- α-cristobalite SiO2(101) with 4.9 single silanols per nm², C atom (in C12H16HfN; bonded to 3 C and Hf; one of 2 alike) of the adsorbed product of the step O-Hf(MeCp)2(OMe)* + NH3 → O-Hf(MeCp)2(NH2)* + MeOH (earlier: Hf(MeCp)2Me(OMe) binds at O-H and loses Me as CH4), coverage 0.61 per nm²: PBEsol ΔSCF on r²SCAN+rVV10 geometries (remark: not checked against measurements; the product may have lower forms) core-level C 1s binding-energy shift (relative to C bonded to 3 C and Hf in gaseous Hf(MeCp)2Me(OMe)) 0.45 eV